Simulation summary

When NbN(101̄1) [P6̄m2]/Y₂MoO₆(110) [C2/c] is calculated with r²SCAN+rVV10 with HSE06 band edges (remark: this method failed a lab check: a barrier's change between two metals on one substrate), the electron barrier is 0.32 eV and the hole barrier is 3.01 eV. We ran r²SCAN+rVV10 with HSE06 band edges on Ti₂AlC(0001) [P6₃/mmc]/SrAl₄O₇(100) [C2/c] (remark: this method failed a lab check: a barrier's change between two metals on one substrate) and found that its electron barrier is 0.44 eV and its hole barrier is 5.15 eV. We ran r²SCAN+rVV10 with HSE06 band edges on Au(001) on B-type pentoxide-type Ta₂O₅(111) and found that its electron barrier is 1.50 eV. In the lab, Au on Ta2O5 shows a Schottky barrier for electrons of 1.6 eV (film, top electrode). We ran r²SCAN+rVV10 with HSE06 band edges on Fm-3m NiSi2(111) on P63/m Si3N4(0001) (remark: this method failed a lab check: a barrier's change between two metals on one substrate) and found that its electron barrier is 3.10 eV and its hole barrier is 2.69 eV. When amorphous Y0.7Hf0.3O1.41N0.16 on 4H-SiC is calculated with r²SCAN with hybrid band edges (remark: a learned potential made the glass; this method failed a lab check: barrier for electrons), the electron barrier is 0.064 eV. When the α-Ga₂O₃(112̄0)–RuB₂ interface is calculated with r²SCAN with HSE06 band edges (remark: this method failed its lab check), the electron barrier is 0.56 eV and the hole barrier is 4.07 eV. When the AlSb(001)–Ta₂AlC interface is calculated with r²SCAN with HSE06 band edges (remark: this method failed its lab check), the electron barrier is 0.68 eV and the hole barrier is 0.89 eV. When TaB₂(0001) [P6/mmm]/PtS₂(0001) [P3̄m1] is calculated with r²SCAN+rVV10 with HSE06 band edges (remark: this method failed a lab check: a barrier's change between two metals on one substrate), the electron barrier is 0.70 eV and the hole barrier is 0.50 eV. When Fm-3m Pd(111) on C2/c Y2SiO5(11-1) is calculated with r²SCAN+rVV10 with HSE06 band edges (remark: this method failed a lab check: a barrier's change between two metals on one substrate), the electron barrier is 3.60 eV and the hole barrier is 2.96 eV. When Rh(100) [Fm3̄m]/Sr₂Nb₂O₇(010) [Cmc2₁] is calculated with r²SCAN+rVV10 with HSE06 band edges (remark: this method failed a lab check: a barrier's change between two metals on one substrate), the electron barrier is 0.12 eV and the hole barrier is 3.94 eV. When Ni₃Sn₄(100) [C2/m]/CaMoO₄(101) [I4₁/a] is calculated with r²SCAN+rVV10 with HSE06 band edges (remark: this method failed a lab check: a barrier's change between two metals on one substrate), the electron barrier is 1.04 eV and the hole barrier is 3.78 eV. We ran r²SCAN with HSE06 band edges on the SiGe(110)–TaN interface (remark: this method failed its lab check) and found that its electron barrier is 0.69 eV and its hole barrier is 0.34 eV. When the Ge(100)–ScNiSi interface is calculated with r²SCAN with HSE06 band edges (remark: this method failed its lab check), the electron barrier is 0.45 eV and the hole barrier is 0.20 eV. We ran r²SCAN+rVV10 with HSE06 band edges on Cd(0001) on orthorhombic perovskite-type LaScO₃(001) and found that its electron barrier is 2.33 eV. We ran r²SCAN with HSE06 band edges on the AlGaAs₂(110)–Sc₃Si₅ interface (remark: this method failed a lab check: a barrier's change between two contacts on one III–V crystal; this method failed a lab check: a barrier's change between two nitrides or other such compounds on Si or Ge) and found that its electron barrier is 0.77 eV and its hole barrier is 0.97 eV. We ran r²SCAN+rVV10 with HSE06 band edges on YB₄(100) [P4/mbm]/RbTmS₂(0001) [R3̄m] (remark: this method failed a lab check: a barrier's change between two metals on one substrate; 4f levels left out) and found that its electron barrier is 2.02 eV and its hole barrier is 1.16 eV. We ran r²SCAN with hybrid band edges on amorphous Y0.6Ti0.4O1.7 on SiGe (remark: a learned potential made the glass; this method failed its lab check) and found that its electron barrier is 1.374 eV and its hole barrier is 3.218 eV. We ran r²SCAN+rVV10 with HSE06 band edges on MoP(0001) [P6̄m2]/MnO₂(110) [P4₂/mnm] (remark: this method failed a lab check: a barrier's change between two metals on one substrate) and found that its electron barrier is 0.15 eV and its hole barrier is 1.63 eV. We ran r²SCAN+rVV10 with HSE06 band edges on Pnma IrSi(010) on F-43m ZnSe(110) (remark: this method failed a lab check: a barrier's change between two metals on one substrate) and found that its electron barrier is 0.87 eV and its hole barrier is 1.47 eV. When the 6H-SiC(0001̄)–ScNi₂ interface is calculated with r²SCAN with HSE06 band edges (remark: this method failed its lab check), the electron barrier is 0.88 eV and the hole barrier is 2.03 eV. We ran r²SCAN with HSE06 band edges on the AlN(101̄0)–LaNi₃ interface (remark: this method failed its lab check) and found that its electron barrier is 2.54 eV and its hole barrier is 3.07 eV. When WN(101̄0) [P6̄m2]/ZnCl₂(010) [Pna2₁] is calculated with r²SCAN+rVV10 with HSE06 band edges (remark: this method failed a lab check: a barrier's change between two metals on one substrate), the electron barrier is 2.45 eV and the hole barrier is 3.12 eV. When monolayer HfS2 on Sb(01-12) is calculated with r²SCAN+rVV10 with HSE06 band edges (remark: this method failed a lab check: a barrier's change between two contacts, against spectra), the electron barrier is 0.239 eV and the hole barrier is 1.814 eV. We ran r²SCAN with HSE06 band edges on the AlN(0001)–LaSe interface (remark: this method failed its lab check) and found that its electron barrier is 0.58 eV and its hole barrier is 5.03 eV. When 1L SnS₂/Co(0001) is calculated with r²SCAN+rVV10 with HSE06 band edges (remark: the sheet didn't stay whole; this method failed a lab check: a barrier's change between two contacts, against spectra), the electron barrier is 0.341 eV and the hole barrier is 2.122 eV. When Fe₂B(001) [I4/mcm]/CdP₂(010) [Pna2₁] is calculated with r²SCAN+rVV10 with HSE06 band edges (remark: this method failed a lab check: a barrier's change between two metals on one substrate), the electron barrier is 1.32 eV and the hole barrier is 0.80 eV. When TiSi(001) [Pnma]/InGaP₂(100) [P4̄m2] [zincblende (110)] is calculated with r²SCAN+rVV10 with HSE06 band edges (remark: this method failed a lab check: a barrier's change between two metals on one substrate), the electron barrier is 0.80 eV and the hole barrier is 0.99 eV. When Im-3m Mo(100) on R-3m SrCeN2(10-14) is calculated with r²SCAN+rVV10 with HSE06 band edges (remark: this method failed a lab check: a barrier's change between two metals on one substrate), the electron barrier is 0.23 eV and the hole barrier is 1.74 eV. When Nb₃Si₂(110) [P4/mbm]/CsAgO(110) [I4/m] is calculated with r²SCAN+rVV10 with HSE06 band edges (remark: this method failed a lab check: a barrier's change between two metals on one substrate), the electron barrier is 0.29 eV and the hole barrier is 2.44 eV. When the SiGe(110)–Ta₂B interface is calculated with r²SCAN with HSE06 band edges (remark: this method failed its lab check), the electron barrier is 0.58 eV and the hole barrier is 0.45 eV. When NbB(001) [Cmcm]/Pd₃P₂S₈(0001) [P3̄m1] is calculated with r²SCAN+rVV10 with HSE06 band edges (remark: this method failed a lab check: a barrier's change between two metals on one substrate), the electron barrier is 0.99 eV and the hole barrier is 1.54 eV. We ran r²SCAN with HSE06 band edges on the GaN(0001̄)–Sc₃CoC₄ interface (remark: this method failed its lab check) and found that its electron barrier is 0.49 eV and its hole barrier is 2.66 eV.